Calculated properties

Crystal & Space group & Case & Functional & Remark & Result & experiment \\
\hline
Ta$_{3}$Mn$_{3}$Ir$_{3}$AlTl$_{2}$ & #44 & - & HSE06 & - & formation energy 0.07 eV/atom & - \\
4H-SiC & P63mc & - & HSE06 & - & calculated smallest direct gap 4.414 eV & SiC (3C, F-43m): smallest direct gap 6.0 eV (298 K) \\
MnNiIrPt & #47 & - & r²SCAN+rVV10 & - & formation energy -0.29 eV/atom & - \\
V$_{2}$Pt & #69 & at the lattice parameters of V$_{2}$Ni & r2SCAN & without LO-TO splitting & highest zone-center phonon 378 cm-1 & - \\
Au$_{3}$AgZn$_{4}$ & #166 & shear strain of +1.12% between the [0001] and [11$\bar{2}$0] directions & PET-OMat-S (machine-learned potential) & - & lowest optical phonon at the zone centre (negative if imaginary) 30.89 cm⁻¹ & - \\
TiMoCo$_{2}$ & #65 & - & WC & - & calculated band gap 0.00 eV & - \\
VW & #221 & - & r2SCAN & - & volume 14.4 Å³/atom & - \\
Ag$_{2}$PbSnS$_{2}$Se$_{2}$ & #5 & - & LDA & - & formation energy -0.28 eV/atom & - \\
Zr2NbN3 & Immm & - & PBEsol & - & formation energy -1.68 eV/atom & - \\
ordered Ti$_{0.5}$Hf$_{0.5}$Zn$_{2}$ & #216 & - & PBEsol & without LO-TO splitting & highest zone-center phonon 308 cm-1 & - \\
ordered Cd$_{0.6}$Hg$_{0.4}$S$_{0.8}$Te$_{0.2}$ & #44 & at a pressure of 4 GPa & HSE06 & - & volume 25.7 Å³/atom & - \\
KBiO$_{2}$ & #15 & biaxial ε$_{∥}$ = +3%, (010) plane & r2SCAN & - & longest distance from Bi to its first shell of neighbours 2.381 Å; strain normal to the (010) plane -2.783 % & - \\
B2 ScRu & #221 & - & PBEsol & - & lattice constant a 3.169 Å; density 7.620 g/cm³; mean distance to the nearest neighbour 2.744 Å; mean distance from Ru to its 8 nearest neighbours 2.744 Å & a = 3.203 Å (CsCl type), density 7.4 g/cm³ (B2) \\
ordered Ba$_{0.5}$Sr$_{0.5}$Al$_{2}$S$_{2}$Se$_{2}$ & #21 & at a pressure of 2 GPa & PBEsol & - & volume 24.2 Å³/atom & - \\
Ag$_{2}$CdI$_{4}$ & #111 & - & HSE06 & - & formation energy -0.63 eV/atom & - \\
Ba$_{2}$TlTaO$_{6}$ & #225 & -0.8% [001] uniaxial strain & r2SCAN & - & lowest optical phonon at the zone centre (negative if imaginary) -90.76 cm⁻¹ & - \\
Cu3Sc2AlO6 & C2/m & - & PET-MAD-S 1.6 (machine-learned potential) & - & volume 11.8 Å³/atom & - \\
CdZn3SeTe2S & Pm & - & GW (G0W0@r²SCAN) & - & calculated band gap 1.47 eV & - \\
CsCl-type PdIn & - & -0.8% [110] uniaxial strain & PBEsol & without LO-TO splitting & highest zone-center phonon 149 cm-1 & - \\
PdIn$_{2}$ & #140 & - & LDA & - & volume 19.5 Å³/atom & - \\
InGa5P4As2 & P3m1 & - & HSE06 & - & transverse speed of sound in a polycrystal 3.236 km/s; elastic Debye temperature 381.0 K & - \\
KSc$_{2}$FeO$_{6}$ & #148 & - & r2SCAN & - & lowest optical phonon at the zone centre (negative if imaginary) 33.80 cm⁻¹ & - \\
AlInSSe$_{2}$ & #9 & - & r²SCAN+D3(BJ) & - & calculated band gap 2.05 eV & - \\
PbSi3C3Sn & Pm & +2% biaxial strain in the (001) plane, other dimensions held & HSE06 & - & calculated band gap 0.00 eV & - \\